Compound  Case  Method  Remark  BE w.r.t. interstitial F at 8.8 Å into Ge (BE > 0 if bound, E_F = E_VBM of Ge) [eV]  Binding energy with respect to the fluorine interstitial 8.8 Å deep in the germanium (positive when bound) for a Fermi level in the middle of the germanium band gap [eV]  Binding energy E_b vs. F_i located 8.8 Å into the Ge (E_F at the Ge CBM, positive = bound) [eV]
Ge dangling bond (backed by three Ge) with added F near the interface of GeO2 on Ge(001) (model 2)  0.0 Å into the Ge from interface 2  r2SCAN meta-GGA  one site in one model; the site was built around H, so may be tight; a lower structure may be missing; not checked against measurements  1.55  1.28  1.02